Computed values

Task: estimate the r2SCAN result for Ba₂SrSO₆ (Fm-3m, cubic) (at 4.5 GPa).
Answer: frequency of the lowest Γ-point optical mode (negative values denote imaginary frequencies) 123.7 cm-1, average electronic part of the relative permittivity 3.866, n_avg (long-wavelength limit, mean over directions) 1.966 and birefringence (ne − no) 0.000

Task: estimate the vdW-DF2 result for GeSb₂SeTe₃ (R3m, rhombohedral).
Answer: frequency of the lowest Γ-point optical mode (negative values denote imaginary frequencies) 19.11 cm-1

Task: estimate the r2SCAN result for NaPdO6Br (P312).
Answer: frequency of the lowest Γ-point optical mode (negative values denote imaginary frequencies) 163.9 cm-1, average electronic part of the relative permittivity 5.060 and n_avg (long-wavelength limit, mean over directions) 2.249

Task: estimate the r2SCAN result for monoclinic Cu₂GeS₃ (Cc, monoclinic) (+1.6% strain applied along the [001] axis).
Answer: frequency of the lowest Γ-point optical mode (negative values denote imaginary frequencies) 69.24 cm-1